First-principles data

MnTiO3 (R3c), -1.5% biaxial strain in the (0001) plane | rigid-ion Morse (force field) | total energy per atom referenced to zero strain: 5.687 meV/atom | average of the two in-plane principal stresses (tension taken as positive): -5.708 GPa
W2O3S3 (Cmm2), uniaxial [010] strain of -0.5% | PBE+D3(BJ) | total energy per atom referenced to zero strain: 0.063 meV/atom | uniaxial tensile stress (negative in compression): -0.129 GPa
Ti3VSi8 (C222), (001) in-plane biaxial strain of -1% | CHGNet 0.3.0 (machine-learned potential) | total energy per atom referenced to zero strain: 2.041 meV/atom | average of the two in-plane principal stresses (tension taken as positive): -2.370 GPa
Cu2ZnSnS4 (CZTS) (I-4), +1.6% biaxial strain in (001), no Poisson relaxation | MACE-MPA-0 (machine-learned potential) | total energy per atom referenced to zero strain: 4.278 meV/atom | average of the two in-plane principal stresses (tension taken as positive): 2.020 GPa